DFT results

Crystal, Symmetry, Case, Theory, Remark, Result
bare m-ZrO2(001) + 5.6 HCl(ads)/nm² in a rearranged geometry, -, "removal of one surface atom as ZrCl4(g), cell area 1.07 nm²", RPBE//r2SCAN+rVV10, "not checked against measurements; a rebuilt layer, which a real surface needn't reach; an upper bound", "ΔE_removal at the most favorable site found, with any ligands drawn from the surface 0.63 eV"
beta-Si3N4, P63/m, "Ag on Si's site, charge +1, spin 2, about Cs symmetry, nucleus: Ag with 4 N at 2.02 to 2.05 Å, part of the defect, 2.03 Å from the atom with the most spin", HSE06, the ground state is unsure, N↑ − N↓ in the atom's Voronoi cell 0.624 electrons; site-projected net spin of s character (PAW sphere) -0.014 electrons; site-projected net spin of p character (PAW sphere) 0.028 electrons; N_d↑ − N_d↓ in the atom's PAW sphere 0.577 electrons; atomic f spin population ρ_f (PAW sphere) 0.003 electrons
"amorphous mixed oxide of indium, gallium and zinc in the atomic proportions 1:1:2", -, "H atom (neighbours Zn at 1.80 Å (which has 3 O), In at 1.87 Å (5 O), In at 2.38 Å (4 O); nearest O at 2.63 and 2.75 Å) at an O vacancy holding one H (charge 0; as H on metal; the missing O was bonded to 3 In and 1 Zn; nearest metals Zn at 1.9 Å, In at 2.0 Å, In at 2.3 Å, In at 2.6 Å and Zn at 3.7 Å)", r²SCAN, not checked against measurements; a learned potential made the glass; it may ionize in a larger cell; this form is never the stable one in HSE06, isotropic hyperfine coupling a_iso(¹H) 74.6 MHz; ¹H hyperfine coupling tensor principal component (smallest in magnitude) 67.8 MHz; principal ¹H hyperfine coupling constant of intermediate magnitude 68.7 MHz; ¹H hyperfine interaction along the principal axis of strongest coupling 87.4 MHz
Ge dangling bond (backed by three O) with added NH2 near the interface of GeO2 on Ge(001), -, at a depth of 3.6 Å in amorphous GeO2 from interface 2, r²SCAN, one site in one model; this method missed its lab check, "relaxed N-H bond length, charge 0 1.020 Å; harmonic wavenumber of the N-H stretching vibration for charge state 0 3438 cm⁻¹; anharmonic N-H stretch LVM frequency, charge state 0 3278 cm⁻¹; harmonic N-D stretching-mode wavenumber in the 0 charge state 2512 cm⁻¹; anharmonic N–D stretching-mode wavenumber (q = 0) 2427 cm⁻¹"
amorphous oxide of Ga and Zn in the atomic ratio 1:1, -, "O atom (bonded to 1 Ga and 2 Zn; 3.98 Å from the defect) at an O vacancy (charge 0; the missing O was bonded to 2 Ga and 1 Zn; nearest metals Ga at 1.5 Å, Ga at 1.7 Å, Ga at 3.5 Å, Ga at 3.6 Å and Zn at 3.6 Å)", HSE06 on r2SCAN geometries, such values missed their lab check; a learned potential made the glass; includes a lasting rearrangement of the glass, ¹⁷O C_Q 5.46 MHz
amorphous Ga-Zn oxide (Ga:Zn = 1:5), -, "Ga atom (bonded to 4 O at 1.83 to 1.86 Å) (the higher in coupling of 2 such), defect-free, quenched sample 4", r2SCAN with semicore states, such values missed their lab check; a learned potential made the glass, nuclear quadrupole coupling constant C_Q of ⁷¹Ga -15.1 MHz
"breaking of the Ge-O bond in a cluster model of SiGe oxide, Ge(OH)3-OSiH3, on reaction with HF in the aqueous phase", -, "4 additional explicit water molecules, 1 M etchant, associative pathway, not the lowest path found", ωB97M-V/SMD//B3LYP-D4, this method missed its lab check, "overall free-energy barrier ΔG‡ (25 °C, largest climb from the reactants or any earlier minimum) 38.9 kJ/mol"
reaction chd* → cyclo[CH2CHCHCHCHCH]* + H* on Ir(111) precovered with 2.9 CH2CHCH2 per nm², -, "1.03 nm² cell, chd: 1,3-cyclohexadiene", r2SCAN+rVV10//rev-vdW-DF2, "the same calculation in rev-vdW-DF2 missed its lab check on clean surfaces' barriers; the layer rearranges into a higher form than its reference, and a lower one may exist", activation energy from the adsorbed reactant 0.54 eV; difference in gas-referenced transition-state energy between the covered and clean surfaces (covered − clean) 0.89 eV
near-interface V_O–H defect in the m-HfO2(001)/a-SiO2 stack, -, "defect depth 0.8 Å from interface 2, host m-HfO2", HISS, one site in one model; the defect moves or rebonds away from this site; the passivant doesn't stay bonded at the defect; includes a wider rearrangement of the stack; not checked against measurements, energy gain on capture of a free H atom (positive if bound) without change of the charge state +2 1.47 eV
amorphous oxide of In and Zn in the atomic ratio 2:1, -, "O atom (bonded to 3 In and 1 Zn; to 3 In without the defect; 3.94 Å from the defect) at interstitial H (charge -1; as H on metal; nearest metals In at 1.9 Å, In at 1.9 Å, In at 2.5 Å, In at 3.1 Å and In at 3.4 Å)", r²SCAN, "not checked against measurements; a learned potential made the glass; the structure isn't a minimum in HSE06; usually not the lowest form at this charge; includes a lasting rearrangement of the glass; without the cell's charged background, about 0.2 eV higher per unit of positive charge; with the core hole its sign may differ", initial-state O 1s core-level shift (CLS) from the mean O binding energy in the defect-free film -0.03 eV; initial-state O 1s core-level binding energy shift relative to the same atom in the defect-free structure -0.25 eV
amorphous In-Ga-Zn oxide (In:Ga:Zn = 1:3:2), -, "O atom (bonded to 2 Ga and 1 Zn at 1.83 to 1.96 Å), defect-free, quenched sample 8", LAK on r2SCAN geometries, such values missed their lab check; a learned potential made the glass, ¹⁷O C_Q 5.49 MHz
"theta-phase CuAl2, (112)[1-10] symmetric tilt GB, S on Cu site", -, "on the Cu site under the strongest compression, 1 solute/0.83 nm²", r²SCAN, not checked against measurements; the solute relaxes over 1 Å off that site, "segregation energy from its most stable form, off the lattice sites beside an empty Cu site, in bulk CuAl2 (negative if bound) 0.06 eV"
the reaction PtCl2(CO)2* + H* → PtCl(CO)2* + HCl* on Si-terminated PtSi(011) (axes b < a < c) precovered with 2.5 H per nm², -, 1.58 nm² cell, optB88-vdW//rev-vdW-DF2, "the same calculation in rev-vdW-DF2 missed its lab check on clean surfaces' barriers; the barrier may be too high, as the path starts above the reactants' lowest state; the clean surface's value is doubtful", difference in gas-referenced transition-state energy between the covered and clean surfaces (covered − clean) 0.04 eV
alpha-quartz silica, P3221, "interstitial K, charge 0, spin 1/2, about C1 symmetry, nucleus: O with 2 Si at 1.58 to 1.68 Å, 1.68 Å from the atom with the most spin", HSE06, this charge is never the stable one, principal component of A(¹⁷O) with the smallest absolute value -121 MHz; intermediate-magnitude principal value of the ¹⁷O hyperfine tensor -123 MHz; ¹⁷O HFC principal value A_ii (greatest in magnitude) -165 MHz; core contribution to the ¹⁷O Fermi contact term 9.14 MHz
reaction 1/2 [Cu(iPr-amd)]2(g) + 1/2 AlCl3(g) → Cu(s) + 1/2 AlCl(g) + CH3CH(CH3)NC(CH3)NC(CH3)CH3(g) + HCl(g), -, "iPr-amd: N,N'-diisopropylacetamidinate", optB88-vdW//rev-vdW-DF2, "this method missed its lab check, putting depositions too far uphill", "ΔE_el for the reaction 2.30 eV; ΔG_rxn (200 °C, each gas at 1 bar) 0.88 eV; ΔG_rxn (300 °C, each gas at 1 bar) 0.62 eV; ΔG_rxn (400 °C, each gas at 1 bar) 0.36 eV"
rutile SnO2, P42/mnm, "La on Sn's site, charge -1, no free-carrier scattering, averaged over directions", PBEsol (partly with r2SCAN force constants) + T-matrix and Boltzmann transport, the same calculation in r2SCAN missed its lab check on dopants that give free carriers; the defect's scattering is probably a little low, phononic thermal conductivity at 300 K with 1 × 10¹⁷ defects per cubic centimeter 38.3 W/mK; κ_lat(300 K) at a defect concentration of 1×10¹⁸ cm⁻³ 38.1 W/mK; lattice thermal conductivity at 300 K for a defect concentration of 1 × 10¹⁹ cm⁻³ 36.0 W/mK; lattice contribution to the thermal conductivity at 300 K with 1 × 10²⁰ defects per cm³ 25.7 W/mK; phonon thermal conductivity at 300 K and a defect density of 1 × 10²¹ cm⁻³ 10.3 W/mK
HfZrO4, Pc, "C on O's site next to Y on Zr's site, polar orthorhombic phase, Hf and Zr in alternate (001) planes, charge +2, spin 1/2, on the O site with 2 Hf and 2 Zr at a mean 2.19 Å, about C1 symmetry, nucleus: Zr with 6 O at 2.06 to 2.19 Å and 1 C at 2.34 Å, 2.34 Å from the atom with the most spin", DD-PBE0 on HSE06 geometries, the isotropic part is numerically unsure by about 3 MHz; the isotropic part lacks core polarization, isotropic ⁹¹Zr HFCC 0.34 MHz
amorphous oxide of In and Ga in the atomic ratio 2:1, -, "Ga atom (bonded to 4 O; 3.32 Å from the defect) at two interstitial H from a split H2 (charge 0; as one H on metal and a hydroxyl; the metals nearest to either H are In at 1.7 Å, Ga at 2.5 Å, In at 2.7 Å, In at 2.8 Å and In at 3.0 Å)", HSE06 on r2SCAN geometries, such values missed their lab check; a learned potential made the glass, nuclear quadrupole coupling constant C_Q of ⁷¹Ga 26.0 MHz
third transition state in the aqueous cleavage of the Si-Si bond of SiF3-Si(SiH3)(GeH3)2 (a cluster model of SiGe) by HF2⁻, -, "3 further explicit waters, etchant at 1 mol/L, associative path; at this point: Si-Si breaks", ωB97M-V/SMD//B3LYP-D4, the vibrations don't confirm a saddle, Wiberg bond index of the Si–Si bond to the leaving group 0.14; intrinsic atomic orbital partial charge on the central silicon atom 2.04 e; IAO charge on the leaving Si -0.41 e
zincblende ZnS(110) surface with one H2S adsorbed per surface Zn atom and 1/3 of the molecules dissociated to SH + H, -, "band of the free S-H stretch of hydrogen-bonded SH2 bonded to Zn (mixed with the S-H stretch of SH bonded to Zn; one mode per cell), simulation cell of 1.2 nm²", r2SCAN+rVV10, -, harm. freq. 2644 cm⁻¹; harmonic wavenumber after deuteration (H → D) 1898 cm⁻¹
a-MgSiO3, -, "one triplet O2 molecule, lowest-energy interstitial site of one cell, centre 2.6 Å from the nearest pristine host atom, shortest contact with the host O···Mg 2.31 Å, static configuration", r2SCAN+rVV10, a learned potential made the glass; bonds of the glass change; the search can miss sites where the gas takes an electron or reacts, net molecular charge (Bader) -0.09 e; spin population on the molecule normalised to that of the free molecule 0.97; bond length of the molecule 1.230 Å; max. atomic displ. (host atoms) 0.68 Å; deformation energy of the glass 0.10 eV
single cobalt adatom on the (110) surface of tantalum whose outermost layer is 25 at.% cobalt, -, -, PBEsol, it's partly embedded in the top layer; functionals disagree on its spin; the added element's arrangement is assumed, "nearest Co neighbor distance at the minimum-energy binding site 2.17 Å; adatom height at the lowest-energy site, relative to the outermost atom of the clean surface 0.12 Å; Bader charge at the lowest-energy site -0.75 e; absolute value of the Hirshfeld-projected spin moment on the adatom, most stable site 0.00 μ_B"
hexagonal ruthenium, P63/mmc, "freestanding 2.99-nm-thick (0001)-oriented thin film, 14 layers of atoms, upper face decorated with ordered hydrogen adatoms (7.9 nm⁻²), J ∥ [11-20], T = 300 K", r²SCAN, not checked against measurements, ballistic electrical conductance per unit width with a rigid -0.2 eV shift of the Fermi level 49.1 G₀/nm; ballistic electrical conductance per unit width with a rigid -0.1 eV shift of the Fermi level 51.4 G₀/nm; ballistic electrical conductance per unit width with a rigid +0.1 eV shift of the Fermi level 54.6 G₀/nm; ballistic electrical conductance per unit width with a rigid +0.2 eV shift of the Fermi level 55.4 G₀/nm
aluminum vacancy near the Al2O3/Al0.25Ga0.75N(0001) interface, -, "interface 2: N-polar Al0.25Ga0.75N(000-1) against Al2O3, site 4.1 Å into Al0.25Ga0.75N with 4 N neighbours", HISS, one site in one model; a metastable level in HSE06; the defect moves or rebonds away from this site; a broken-symmetry spin state; the same calculation in HSE06 missed its lab check, defect transition level (+2/+1) above E_V of Al0.25Ga0.75N 0.78 eV
diamond-cubic Ge, Fd-3m, "As on Ge's site next to Sn on Ge's site, at the measured lattice, charge +1, atom: Ge with 3 Ge at 2.45 to 2.46 Å and 1 As at 2.48 Å, 2.5 Å from the defect", PBEsol ΔSCF on r2SCAN geometries, such values missed their lab check; one k-point can split like atoms by about 0.3 eV, Ge 2p binding energy shift with respect to the pristine bulk 0.49 eV
the reaction RhH(CO)4* → Rh(CO)4* + H* on Rh(111) precovered with 7.9 O per nm², -, 1.01 nm² cell, RPBE//rev-vdW-DF2, "the layer rearranges into a higher form than its reference, and a lower one may exist; the search may have missed a lower arrangement of the layer; the saddle is mainly another motion than the bond's breaking", apparent activation energy relative to the gas-phase reactant 0.55 eV
amorphous Ta2O5 with 4.7 OH per nm², -, "Cl atom (in CH3AlCl; bonded to Al; accepting an H bond from O) of the adsorbed product of the step O-H* + AlMe2Cl → O-AlMeCl* + CH4, coverage 0.79 per nm²", HSE06 ΔSCF on r2SCAN+rVV10 geometries, "not checked against measurements; one small patch, and a learned potential made the glass; the surface is metastable, as it has a lower form; the product may have lower forms", Cl 2p3/2 CLS relative to Cl bonded to Al in gas-phase dimethylaluminium chloride -2.26 eV
Ga DB (N_3 back-bonds) with added F near the Si3N4/GaN(1-100) interface, -, 0.6 Å from interface 1 on the GaN side, HISS, one site in one model; a metastable level in HSE06; a lower structure may be missing; the passivant also bonds to other atoms; involves a charge at which the stack's own anions bond to each other; the carrier is trapped on other atoms nearby; the same calculation in HSE06 missed its lab check, defect transition level (+2/+1) above E_V of GaN 0.82 eV
stack of two antiparallel HfS2 monolayers slipping from the AbC AcB to the AbC BaC stacking sequence, -, "at 1 GPa vertical pressure, sites listed from the bottom up, capitals for anions", rev-vdW-DF2, not checked against measurements; this method probably binds layers somewhat too strongly, interlayer slip barrier 17.25 meV per unit cell; sliding barrier per area ΔE/A 1.522 meV/Å²
"AbC BcA-stacked HfSSe/HfSe2 heterobilayer with HfSSe on top, ordered S-Hf-Se from the bottom", -, "anion positions in capital letters, lowest plane first, strained to remove the lattice mismatch", rev-vdW-DF2 with spin-orbit coupling, "not checked against measurements; rough, as the gap is nearly or fully closed", "Γ-point valence band edge referenced to the upper vacuum level -5.437 eV; layer 1 contribution to the VBM (layers counted from the bottom) 99 %; layer 2 contribution to the VBM (layers counted from the bottom) 1 %; conduction band minimum at M relative to the top vacuum level -5.336 eV; layer-resolved CBM weight (layer 1, numbered bottom to top) 58 %; layer-resolved CBM weight (layer 2, numbered bottom to top) 42 %"
otherwise clean InP(110) surface, -, "reaction AsH2* → AsH* + H* (decomposition of an adsorbed fragment; the group's H moves to a surface P atom that is three or more bonds from its site) at two bonded surface atoms (In-AsH2 and P-H), surface supercell of 1.47 nm²", r2SCAN+rVV10, -, QTAIM (Bader) charge of the reacting As atom at the transition state -0.14 e; QTAIM (Bader) charge of the reacting H atom at the transition state 0.00 e
a shorted capacitor of polar (Pca21) Hf0.5Zr0.5O2 (001) between Ti-ended TiN(111) electrodes, -, "8 cation planes thick, ordered alloy, rock-salt TiN strained to fit the film, abrupt single-domain model, polarization counted from cubic fluorite, with 1/6 O removed for each outermost cation at its top interface, at the bottom electrode", spin-polarized r2SCAN+rVV10 on geometries relaxed without spin, "the same calculation in r2SCAN+rVV10 missed its lab check; a band edge is near the Fermi level in r2SCAN+rVV10, so carriers may spill into the film; electrons in the film probably pin an interface's barrier; includes any change in the interface's bonding", change in electron Schottky barrier height on polarization reversal (P away from minus toward the electrode) 0.39 eV